1. tetragonal AgAlO₂(110) in I4̄2d, tetragonal, 8.7 Å film: DFT-LDA (remark: doubtful: it includes the strain energy of another functional's geometry) surface energy 1.59 J m⁻²
2. tetragonal Pd₂Ni(100) in I4/mmm, tetragonal, 4.1 Å film: MEAM (force field) surface energy 1.67 J m⁻²
3. trigonal KNaCu₂Te₂(112̄0) in P3̄m1, trigonal, 6.6 Å film: r2SCAN meta-GGA surface energy 0.43 J m⁻²
4. rhombohedral La₂RuSi(112̄0) in R3m, rhombohedral, 10.4 Å film: DFT-LDA (remark: doubtful: it includes the strain energy of another functional's geometry) surface energy 1.12 J m⁻²
5. Ca3N2 in P-3m1, (11-20) surface, 9.6 Å film: DFT (PBEsol) (remark: doubtful: the cells may differ in a second way, such as a distortion that only some of them made, so their differences needn't come from the stated change) surface energy 1.01 J m⁻²
6. tetragonal CoTi₂Si₂(100) in P4/mbm, tetragonal, 11.8 Å film: PET-OMat-S (machine-learned potential) surface energy 2.25 J m⁻²
7. orthorhombic CuGe₂P₃(100) in Imm2, orthorhombic, 7.6 Å film: r2SCAN meta-GGA surface energy 0.87 J m⁻²
8. wolframite-type MgMoO₄(001) in P2/c, monoclinic, 7.3 Å film: DFT (PBEsol) surface energy 1.09 J m⁻²
9. tetragonal FeRh₂Al₃(110) in P4/mmm, tetragonal, 4.1 Å film: PBEsol+SOC surface energy 2.17 J m⁻²
10. cubic Ca₆Sn₂O(111) in Fm3̄m, cubic, 11.2 Å film: r2SCAN meta-GGA surface energy 0.94 J m⁻²
11. full-Heusler TiCo₂Sn(110), 4.2 Å film: DFT (PBEsol) surface energy 1.74 J m⁻²
12. cubic In₂Ge(110) in Fm3̄m, cubic, 9.5 Å film: DFT (PBEsol) surface energy 0.49 J m⁻²
13. monoclinic Pd₃PtGe₂(001) in C2/c, monoclinic, 7.6 Å film: mBEEF (remark: doubtful: it includes the strain energy of another functional's geometry) surface energy 1.20 J m⁻²
14. SrRh2Zn2 in I4/mmm, (100) surface, 6.4 Å film: r²SCAN+D3(BJ)-ATM surface energy 1.42 J m⁻²
15. SrTa2O6 in P-31m, (11-20) surface, 10.6 Å film: r2SCAN meta-GGA surface energy 1.01 J m⁻²
16. tetragonal Au₃Ag₂(110) in I4/mmm, tetragonal, 4.0 Å film: PET-OMat-S (machine-learned potential) surface energy 0.88 J m⁻²
17. AuO in P21/c, (110) surface, 10.9 Å film: r²SCAN+D3(BJ) surface energy 1.36 J m⁻²
18. rhombohedral CsAcSSe(112̄0) in R3m, rhombohedral, 4.5 Å film: MACE-MPA-0 (machine-learned potential) surface energy 0.43 J m⁻²
19. Ti3GaC in P4/mbm, (100) surface, 11.6 Å film: DFT (PBEsol) surface energy 2.49 J m⁻²
20. V4Mo4Cr in I4/mmm, (110) surface, 12.8 Å film: DFT (PBEsol) surface energy 2.87 J m⁻²
21. rhombohedral Al₄HfZr₂C₆(0001) in R3̄m, rhombohedral, 16.3 Å film: DFT (PBEsol) surface energy 1.20 J m⁻²
22. cubic TiTaWAl(110) in F4̄3m, cubic, 4.5 Å film: DFT (PBEsol) surface energy 2.45 J m⁻²
23. tetragonal SrMgZnGa₂(100) in I4̄m2, tetragonal, 6.5 Å film: MACE-MPA-0 (machine-learned potential) surface energy 0.78 J m⁻²
24. AgPb2ClBr4 in C2/m, (100) surface, 11.9 Å film: PBEsol+D3(BJ) (remark: doubtful: it includes the strain energy of another functional's geometry) surface energy 0.61 J m⁻²
25. orthorhombic La₂CuSn₆(010) in Amm2, orthorhombic, 8.9 Å film: HISS (remark: doubtful: it includes the strain energy of another functional's geometry) surface energy 0.81 J m⁻²
26. monoclinic Al₂O₃(010) in P2₁/c, monoclinic, 6.0 Å film: rVV10 (remark: doubtful: it includes the strain energy of another functional's geometry) surface energy 1.34 J m⁻² [experimental value: Al2O3 (phase not stated): mean surface energy 0.905 J/m² (face)]
27. monoclinic Y₂IrSi₂(010) in C2/m, monoclinic, 6.3 Å film: DFT (PBEsol) surface energy 1.90 J m⁻²
28. RhAu3Cu4 in C2/m, (100) surface, 4.0 Å film: r2SCAN meta-GGA surface energy 1.53 J m⁻²
29. rhombohedral HgSnBi₂(112̄0) in R3̄m, rhombohedral, 4.4 Å film: HSE06 hybrid DFT (remark: doubtful: it includes the strain energy of another functional's geometry) surface energy 0.18 J m⁻²
30. orthorhombic NiSi(010) in Pmmn, orthorhombic, 9.8 Å film: r²SCAN+rVV10 (remark: doubtful: it includes the strain energy of another functional's geometry) surface energy 2.07 J m⁻²
31. tetragonal Sr₂Fe₂OSe₂F₂(100) in I4/mmm, tetragonal, 8.0 Å film: HSEsol (remark: doubtful: it includes the strain energy of another functional's geometry) surface energy 1.04 J m⁻²
32. orthorhombic PdIrTe₃(010) in Cmc2₁, orthorhombic, 10.4 Å film: r2SCAN meta-GGA surface energy 0.57 J m⁻²